DFT results

compound; space group; case; theory; remark; result
tetragonal CsZn4P3; No. 123; +1.2% uniaxial deformation along [001]; PBEsol; -; lowest zone-center optical phonon frequency (negative if imaginary) 48.04 1/cm
AuInGa2; P4/mmm; on the lattice of AuInSn2; WC; doubtful; Fermi velocity averaged over the Fermi surface 8.011 10⁵ m/s